Simulation summary

## AgAlTe2 (silver aluminum telluride) (space group Pna21, orthorhombic)
HSE06 results
calculated least direct gap: 2.17 eV
measured: AgAlTe2 (chalcopyrite, I-42d): band gap = 2.2 eV

## Cs2SnI6 (cesium tin(IV) iodide) (space group Fm-3m, cubic)
r2SCAN+rVV10 results
net magnetic moment: 0.00 μB per atom

## Na3FeF5 (space group C2/c, monoclinic)
r2SCAN+U results
remark: the magnetic order is undecided
largest atomic moment: 3.43 μB
magnetisation: 0.43 T
lead of parallel spins over the best other order: 0.0 meV per magnetic atom

## Co2Pd5Sn (space group P4/mmm)
PBE results
formation energy: -0.18 eV per atom

## Fe(OH)Cl2·H2O (space group P21, monoclinic)
r2SCAN+rVV10 results
largest atomic moment: 3.82 μB
magnetisation: 0.00 T
lead of parallel spins over the best other order: -39 meV per magnetic atom

## UNI2 (space group Immm, orthorhombic)
r2SCAN+rVV10 results
volume: 32.4 Å³ per atom

## Cs2MnCrS4 (space group C2, monoclinic)
r2SCAN results
density: 3.35 g/cm³
energy above competing phases: 18 meV/atom
cohesive energy: 3.70 eV/atom

## U2CN (space group R-3m, rhombohedral)
r2SCAN results
density: 13.74 g/cm³
energy above competing phases: 15 meV/atom
cohesive energy: 6.71 eV/atom
states at Fermi level: 0.91 per eV per atom